{"formula": "SrCaAg2F6", "sg": "P2_1/c, No. 14", "xc": "r2SCAN", "energy of formation [eV/atom]": -2.92}
{"formula": "LaMgIr2Ge2", "sg": "P-3m1, No. 164", "xc": "r2SCAN", "states at the Fermi level per eV per atom of its element (La 5d)": 0.61, "states at the Fermi level per eV per atom of its element (La 4f)": 0.091, "states at the Fermi level per eV per atom of its element (Ir 5d)": 0.68, "states at the Fermi level per eV per atom of its element (Ge 4s)": 0.038, "states at the Fermi level per eV per atom of its element (Ge 4p)": 0.58}
{"formula": "Ti3Te", "sg": "P2_1/m, No. 11", "xc": "r2SCAN", "elastic constant (C44) [GPa]": 82.0, "elastic constant (C55) [GPa]": 50.7, "elastic constant (C66) [GPa]": 76.4, "elastic constant (C15) [GPa]": 11.2, "elastic constant (C25) [GPa]": -3.7, "elastic constant (C35) [GPa]": -20.8}
{"formula": "NbMoRhPt", "sg": "Pmmm", "xc": "r2SCAN", "mean Bader charge (Nb) [e]": 1.27, "mean Bader charge (Mo) [e]": 0.57, "mean Bader charge (Rh) [e]": -0.65, "mean Bader charge (Pt) [e]": -1.19}